{"compound": "orthorhombic Ga3 Ge1 La4", "space_group": "#25", "method": "r²SCAN", "shear modulus [GPa]": 31, "elastic modulus (E) [GPa]": 79}